Calculated properties

Calculations on C3TaTb2W (Cm) with PET-OMat, Reuss's bound at 300 K, on a structure that the potential relaxed and DFT didn't yield a K_R (300 K, MLIP) of 151.4 GPa.

With r2SCAN, we obtain for In8Sr (I4/mmm) a width of the energy window where the principal components of Re ε differ in sign of 0.00 eV, a chroma of 1, a CIELAB L* of 93, an a* of -1, a b* (yellowness/blueness) of 0.00 and a lowest plasma energy ħω_p over all polarisations of 5.05 eV.